formula; space group; system; theory; remark; E_vac − E_CBM [eV]; lab value
Cu2O; Pn-3m; (311) surface, 3.8 Å film; vdW-DF2; -; 4.90; Cu2O (Pn-3m): electron affinity 3.1 eV (approximate value)
Cr1 Cu2 Se4; -; freestanding sheet; r2SCAN+rVV10; -; 4.83; -
Mg1 Pb2 S2 Se1; P-3m1, no. 164; (10-10) face, 14.0 Å slab; DFT (LDA); -; 4.34; -
Ba3 Bi4 In2; C2/m, no. 12; (010) face, 7.4 Å slab; DFT-r2SCAN; -; 3.09; -
As1 Ba1 Ca1 Cd1 P1; Cmc21, no. 36; (110) face, 12.7 Å slab; DFT (LDA); -; 2.43; -
Bi2Se3; R-3c; (0001) surface, 13.0 Å film; DFT-HSE06; -; 3.72; -
Cd1 Se1; P42/mnm, no. 136; (110) face, 7.9 Å slab; HISS; -; 4.14; Cd1 Se1 (hexagonal, P63mc): electron affinity 4.95 eV
vacancy-ordered double perovskite Cs2TeBr6; -; (111) face, 12.6 Å slab; DFT-PBEsol; -; 3.90; -
Bi1 O6 Pb2 Ru1; P21/c, no. 14; (001) face, 4.2 Å slab; DFT-HSE06; not the ground state; 3.93; -
B1 In1 Sb2; P3m1, no. 156; (11-20) face, 4.0 Å slab; r2SCAN+D3(BJ); -; 4.22; -
As1 Na1 O4 Zn1; I-4, no. 82; (100) face, 10.2 Å slab; DFT-PBEsol; -; 4.33; -
Al5 As1 P1 Sb3; R3m, no. 160; (11-20) face, 8.4 Å slab; DFT (LDA); -; 4.23; -
Br2 Cs1 F2 Rb1; I4mm, no. 107; (100) face, 4.2 Å slab; DFT-PBEsol; -; 2.45; -
I2 Nb1 Se2; C2/m, no. 12; freestanding sheet, 2L; r2SCAN+D3(BJ); -; 4.13; -
Pb2 Se1 Te1; I41/amd, no. 141; (110) face, 8.9 Å slab; DFT-r2SCAN; -; 3.63; -
Al1 B1 Cu2 Se4; I-4, no. 82; (100) face, 10.8 Å slab; DFT-PBEsol; -; 5.13; -
Cd4 Te5 Zn1; I-4, no. 82; (100) face, 20.2 Å slab; DFT-PBEsol; -; 4.35; -
beta-Ge3N4; -; (10-10) face, 13.9 Å slab; DFT-PBEsol; -; 5.84; -
MgS2; Pa-3; (001) surface, 12.1 Å film; DFT-r2SCAN; -; 3.01; -
S2 Se2 Ti1 Zr1; P2/m, no. 10; freestanding sheet, 2L; r2SCAN+rVV10; -; 5.74; -
Hg2 I4 Rb2 Sn1; I4/mmm, no. 139; (101) face, 6.3 Å slab; DFT-r2SCAN; -; 3.45; -
Cd1 Hg2 Te5 Zn2; C2, no. 5; (100) face, 20.0 Å slab; DFT-HSE06; -; 4.34; -
Al2 Ca3 O6; I4/mmm, no. 139; (101) face, 3.6 Å slab; DFT (LDA); -; 2.66; -
Be3 N2; P63/mmc, no. 194; (10-10) face, 4.9 Å slab; DFT (LDA); -; 1.61; -
As3 Cd2 K1 Zn2; R-3m, no. 166; (11-20) face, 10.5 Å slab; DFT-PBEsol; -; 3.72; -
Ca2 I6 Pb1; P-31m, no. 162; freestanding sheet, number of layers: 1; r2SCAN+D3(BJ); -; 2.78; -
Ag1 Br3; R-3m, no. 166; (11-20) face, 6.3 Å slab; DFT-HSE06; -; 5.06; -
La2CoRhO6; R-3; (11-20) surface, 11.2 Å film; r2SCAN+rVV10; -; 4.96; -
ZrSn2Se6; -; sheet; DFT (LDA); -; 6.08; -
Cs2 Na1 O4 V1; P21/m, no. 11; (010) face, 12.3 Å slab; HSE03+SOC; -; 1.09; -
O3 U1; P212121, no. 19; (100) face, 10.4 Å slab; r2SCAN+rVV10; -; 5.26; -
Cu1 Hg2 In1 Se4; Cm, no. 8; (010) face, 10.5 Å slab; DFT-r2SCAN; -; 4.47; -